Calculated properties

* clean (100) surface of TiN, reaction acetone → C3H5O* + H* (by C-H scission, on the surface's metal atoms), A = 1.16 nm² per cell: r2SCAN+rVV10 Bader charge of the reacting Ti atom at the transition state 1.86 e, Bader charge of the reacting C atom at the transition state -0.03 e, Bader charge of the reacting H atom at the transition state -0.30 e